compound  method  shortest bond from adsorbate Ir to surface Ir [Å]  shortest bond from adsorbate C to surface Ir [Å]  longest Ir-C bond length within the adsorbate [Å]  longest C-C bond length within the adsorbate [Å]  longest C-O bond length within the adsorbate [Å]
Ir(CH2CHCH)(CO)3/Ir(100) adsorption system  rev-vdW-DF2  2.71  2.00  2.16  1.49  1.18